First-principles data

1. 3C-SiC [F-43m], interstitial Ni, charge +1, 1 unpaired electron: PBEsol (partly with r2SCAN force constants) + T-matrix (remark: not checked against measurements; the defect's scattering is probably a little low; a charged defect's resonance can depend on the cell's size; leaves out scattering by the defect's spin or reorientation; sensitive to a small gap between the defect's levels) ν_res, lowest resonant scattering frequency of phonons, sharp or broad, from phase shifts 3.2 THz
2. B1 MgO, boron incorporated on the oxygen sublattice, neutral charge state, spin magnetic moment 3 μB: PBEsol (partly with r2SCAN force constants) + T-matrix (remark: not checked against measurements; leaves out scattering by the defect's spin or reorientation) ν_res, lowest resonant scattering frequency of phonons, sharp or broad, from phase shifts 9.8 THz